Formula  Space group  Case  Method  Remark  Result
α-quartz SiO2  P3221  Sn on Si's site next to interstitial O, charge 0, atom: Sn with 5 O at 1.92 to 2.39 Å, part of the defect  HSE06 ΔSCF on r2SCAN geometries  such values missed their lab check, which had only other elements  core-level Sn 3d binding-energy shift (relative to Sn on Si's site at charge 0) 0.06 eV
gas-phase electron–Si(SiH3)Cl collision process yielding the Si(SiH3)⁺ fragment ion, a neutral Cl atom and 2 free electrons  -  -  PBE0-D3(BJ)//ωB97X-D3(BJ)  not checked against measurements  thermochemical threshold energy at 0 K 12.04 eV
hydroxylated hexagonal La2O3(0001), with 10.0 OH per nm²  -  reaction O-H* + O-Hf(C5H5)(NMe2)2* → (O)2Hf(C5H5)(NMe2)* + HNMe2 (later ligand exchange; following O-H* + HfCp(NMe2)3 → O-Hf(C5H5)(NMe2)2* + HNMe2; the grafted Hf is bonded to one O and one OH of the surface), 1.20 nm² cell  r2SCAN+rVV10  -  H-N distance at the transition state (a bond that the reaction forms) 1.25 Å; Hf-O distance at the transition state (a bond that the reaction forms) 3.06 Å; O-H distance at the transition state (a bond that the reaction breaks) 1.28 Å; Hf-N distance at the transition state (a bond that the reaction breaks) 2.34 Å; lower bound on the transition state's imaginary frequency 880 cm-1
ligand-exchange pathway from Ta(CH3)3Cl2 + BH3 to TaH(CH3)3Cl + BH2Cl in the gas phase  -  -  ωB97X-D3(BJ)  -  reaction entropy at 298 K and 1 bar 21.2 J/(mol K); zero-point contribution to the reaction enthalpy 2.4 kJ/mol
HfO2/SiO2 on Si0.5Ge0.5(001) strained to Si  -  model's 10 Si atoms bonded to two Ge and two Si in the Si0.5Ge0.5 in a stack  PBEsol on HSE06 geometries  atoms' shifts narrowly missed their lab check; one small model of the interface; the alloy is an ordered stand-in; the frozen core made Si's shifts 12% too large in test molecules  mean initial-state Si 2p binding-energy shift (relative to the mean line inside the Si0.5Ge0.5) -0.03 eV; lowest initial-state Si 2p binding-energy shift (relative to the mean line inside the Si0.5Ge0.5) -0.34 eV; highest initial-state Si 2p binding-energy shift (relative to the mean line inside the Si0.5Ge0.5) 0.13 eV
magnesium-doped wurtzite ZnO, 25% of cation sites, column-ordered along the c direction  -  Zn36Mg12O48 periodic cell, no epitaxial constraint, relaxed lattice, free of domain walls  r2SCAN+rVV10  this method missed its lab check  piezoelectric constant d33 14.0 pm/V; piezoelectric constant d31 -6.6 pm/V; piezoelectric constant d15 -12.3 pm/V; piezoelectric constant d33,f of a clamped film (along c) 6.79 pm/V
Pca21-phase Hf0.5Zr0.5O2 doped with 12.5% Y and 6.25% Ge (cation-site basis) and containing 3.12% compensating O vacancies (O-site basis)  -  unstressed, disorder represented by a single Hf13Zr13Y4Ge2O62 quasirandom cell  r2SCAN+rVV10  -  volume per cation site 34.06 Å³; mean polar displacement of the anions from their fluorite sites 0.237 Å
gas-phase dissociation Sc(MeCp)3 → Sc(MeCp)2 + MeCp  -  -  r2SCAN-D4//ωB97X-D3(BJ)  not checked against measurements  bond dissociation energy at 0 K 2.88 eV